Calculations on SrPbIn2I6 (strontium lead indium iodide) (No. 146) with r²SCAN+rVV10 yield a main component Vzz of the EFG tensor at Sr of 1.02 ×10²¹ V/m², a strontium electric field gradient (EFG) asymmetry parameter of 0.00, a modulus of the strontium nuclear quadrupole coupling e²Qq/h of 7.49 MHz, a highest Sr NQR frequency of 1.25 MHz, a main component Vzz of the EFG tensor at Pb of 1.46 ×10²¹ V/m² and a lead electric field gradient (EFG) asymmetry parameter of 0.00. With r2SCAN, we obtain for Ag2AuGa2 (C2/c) a main component Vzz of the EFG tensor at Ag of 4.78 ×10²¹ V/m², a silver electric field gradient (EFG) asymmetry parameter of 0.47, a main component Vzz of the EFG tensor at Ga of 8.01 ×10²¹ V/m², a gallium electric field gradient (EFG) asymmetry parameter of 0.85, a modulus of the gallium nuclear quadrupole coupling e²Qq/h of 33.1 MHz and a highest Ga NQR frequency of 18.4 MHz. Calculations on Pb2(AsF6)(HF2)F2 (No. 2) with r²SCAN+rVV10 yield a main component Vzz of the EFG tensor at H of 0.87 ×10²¹ V/m², a hydrogen electric field gradient (EFG) asymmetry parameter of 0.23, a modulus of the hydrogen nuclear quadrupole coupling e²Qq/h of 0.060 MHz and a highest H NQR frequency of 0.049 MHz. Calculations on C14H13NO6 (No. 2) with r²SCAN+rVV10 yield a main component Vzz of the EFG tensor at N of -2.74 ×10²¹ V/m², a nitrogen electric field gradient (EFG) asymmetry parameter of 0.63, a modulus of the nitrogen nuclear quadrupole coupling e²Qq/h of 1.35 MHz and a highest N NQR frequency of 1.23 MHz. Calculations on K7PaP4 (potassium protactinium phosphide) (No. 31) with r²SCAN+rVV10 yield a main component Vzz of the EFG tensor at Pa of 14.8 ×10²¹ V/m² and a protactinium electric field gradient (EFG) asymmetry parameter of 0.26. Calculations on Cs2KTl3Cl6 (cesium potassium thallium chloride) (No. 12) with r²SCAN+rVV10 yield a main component Vzz of the EFG tensor at Cs of 3.38 ×10²¹ V/m², a cesium electric field gradient (EFG) asymmetry parameter of 0.93, a modulus of the cesium nuclear quadrupole coupling e²Qq/h of 0.281 MHz, a highest Cs NQR frequency of 0.055 MHz, a main component Vzz of the EFG tensor at K of -1.60 ×10²¹ V/m² and a potassium electric field gradient (EFG) asymmetry parameter of 0.79. With r2SCAN, we obtain for Fr2RbYbF6 (francium rubidium ytterbium fluoride) (No. 225) a main component Vzz of the EFG tensor at Fr of 0.48 ×10²¹ V/m², a francium electric field gradient (EFG) asymmetry parameter of 0.00, a main component Vzz of the EFG tensor at Rb of -0.44 ×10²¹ V/m², a rubidium electric field gradient (EFG) asymmetry parameter of 0.00, a modulus of the rubidium nuclear quadrupole coupling e²Qq/h of 1.42 MHz and a highest Rb NQR frequency of 0.709 MHz. With r²SCAN+rVV10, we obtain for Cs2PdI2Cl2 (Pmm2) a main component Vzz of the EFG tensor at I of 62.0 ×10²¹ V/m², an iodine electric field gradient (EFG) asymmetry parameter of 0.14, a modulus of the iodine nuclear quadrupole coupling e²Qq/h of 1032 MHz, a highest I NQR frequency of 308 MHz, a main component Vzz of the EFG tensor at Cl of 15.3 ×10²¹ V/m² and a chlorine electric field gradient (EFG) asymmetry parameter of 0.22. With r2SCAN, we obtain for Hf3Ti3NiSb2 (hafnium titanium nickel antimonide) (No. 189) a main component Vzz of the EFG tensor at Hf of 13.8 ×10²¹ V/m², a hafnium electric field gradient (EFG) asymmetry parameter of 0.90, a modulus of the hafnium nuclear quadrupole coupling e²Qq/h of 1126 MHz, a highest Hf NQR frequency of 220 MHz, a main component Vzz of the EFG tensor at Ti of -1.15 ×10²¹ V/m² and a titanium electric field gradient (EFG) asymmetry parameter of 0.76. With r2SCAN, we obtain for ZrPd5As (zirconium palladium arsenide) (No. 123) a main component Vzz of the EFG tensor at Zr of 0.16 ×10²¹ V/m², a zirconium electric field gradient (EFG) asymmetry parameter of 0.00, a modulus of the zirconium nuclear quadrupole coupling e²Qq/h of 0.661 MHz, a highest Zr NQR frequency of 0.198 MHz, a main component Vzz of the EFG tensor at As of 7.28 ×10²¹ V/m² and an arsenic electric field gradient (EFG) asymmetry parameter of 0.00. Calculations on LaAl3O6 (lanthanum aluminum oxide) (No. 15) with r2SCAN yield a main component Vzz of the EFG tensor at La of -25.5 ×10²¹ V/m², a lanthanum electric field gradient (EFG) asymmetry parameter of 0.58, a modulus of the lanthanum nuclear quadrupole coupling e²Qq/h of 127 MHz and a highest La NQR frequency of 26.2 MHz. Calculations on Nb3SnH2 (Ama2) with r2SCAN yield a main component Vzz of the EFG tensor at Sn of 1.68 ×10²¹ V/m² and a tin electric field gradient (EFG) asymmetry parameter of 0.16. With r2SCAN, we obtain for the La-Rh-Ir-Al compound LaRhIr2Al4 (No. 166) a main component Vzz of the EFG tensor at La of -2.36 ×10²¹ V/m², a lanthanum electric field gradient (EFG) asymmetry parameter of 0.00, a modulus of the lanthanum nuclear quadrupole coupling e²Qq/h of 11.8 MHz, a highest La NQR frequency of 2.52 MHz, a main component Vzz of the EFG tensor at Rh of -0.62 ×10²¹ V/m² and a rhodium electric field gradient (EFG) asymmetry parameter of 0.00. With r2SCAN, we obtain for TaCuAu (P-6m2) a main component Vzz of the EFG tensor at Ta of -7.48 ×10²¹ V/m², a tantalum electric field gradient (EFG) asymmetry parameter of 0.00, a modulus of the tantalum nuclear quadrupole coupling e²Qq/h of 574 MHz, a highest Ta NQR frequency of 123 MHz, a main component Vzz of the EFG tensor at Cu of 4.07 ×10²¹ V/m² and a copper electric field gradient (EFG) asymmetry parameter of 0.00. With r²SCAN+rVV10, we obtain for CsAu3S2 (cesium gold sulfide) (No. 164) a main component Vzz of the EFG tensor at Cs of 4.54 ×10²¹ V/m², a cesium electric field gradient (EFG) asymmetry parameter of 0.00, a modulus of the cesium nuclear quadrupole coupling e²Qq/h of 0.376 MHz, a highest Cs NQR frequency of 0.081 MHz, a main component Vzz of the EFG tensor at S of -0.088 ×10²¹ V/m² and a sulfur electric field gradient (EFG) asymmetry parameter of 0.00. With r2SCAN, we obtain for the Sr-Mg-Al compound SrMgAl (No. 12) a main component Vzz of the EFG tensor at Sr of 3.70 ×10²¹ V/m², a strontium electric field gradient (EFG) asymmetry parameter of 0.43, a modulus of the strontium nuclear quadrupole coupling e²Qq/h of 27.3 MHz, a highest Sr NQR frequency of 4.48 MHz, a main component Vzz of the EFG tensor at Mg of 0.39 ×10²¹ V/m² and a magnesium electric field gradient (EFG) asymmetry parameter of 0.44.